Simulation summary

Formula & Symmetry & Case & Method & Theoretical band gap E$_{g}$ [eV] \\
\hline
Re$_{2}$MoTe$_{6}$ & P$\bar{6}$m2, hexagonal & - & optPBE-vdW & 0.0 \\
Sn2PSe2 & R-3m & +1.6% uniaxial strain along [11-20] & vdW-DF-cx & 0.0 \\
Cd$_{3}$AsCl$_{2}$Br & Pm, monoclinic & - & B3LYP & 1.9 \\
PbVS3 & Cmc21 & no spin & HSE06 hybrid DFT & 0.0 \\
BaAu$_{4}$Sb$_{2}$ & R$\bar{3}$m, rhombohedral & - & v2-sregTM & 0.0 \\
Mo4Te7Se & Cm & -2.4% biaxial strain in the (100) plane & HSE06@PBE & 1.1 \\
C$_{14}$H$_{10}$N$_{2}$ & P2$_{1}$/c, monoclinic & 2 GPa & B3PW91 & 3.7 \\
MoPtAu & Cmmm, orthorhombic & - & HISS & 0.0 \\